Calculated properties

When GaAl3N4 (R3m) is calculated with DFT (r2SCAN), the total magnetic moment per atom is 0.00 μB/atom. We ran r²SCAN, by a search for non-collinear orders on VO (Pmmn) and found that its total magnetization from a noncollinear calculation is 0.00 μB per formula unit. We ran r²SCAN with the gap of HSE06, with independent particles on Mo2WTiO8 (Cmc21, No. 36) and found that its imaginary part of the film's refractive index at 633 nm is 0.00 and its thin-film refractive index (n) at λ = 633 nm is 3.35. We ran DFT (r2SCAN) on Ta3Zr8SbO26 (Pnc2, No. 30) (temperature: 300) and found that its τ_4ph⁻¹/τ_tot⁻¹ for heat-carrying modes (r2SCAN-BTE, T = 300 K) is 7.5 % and its cutoff MFP giving half of the total lattice thermal conductivity at room temperature by the BTE with the r2SCAN meta-GGA is 15.7 nm.